{"formula": "C₄₂H₂₂O₂N₆S₈", "sg": "P1̄", "case": "gap: HSE06, wavelength: 589, thickness: 500", "xc": "r2SCAN with independent particles and HSE06's gap", "linear absorption coefficient at a wavelength of 589 nm [per μm]": 2.94, "photovoltaic efficiency limit for an absorber thickness of 500 nm [%]": 15.4, "high-frequency dielectric constant ε∞ in the independent-particle approximation": 5.10}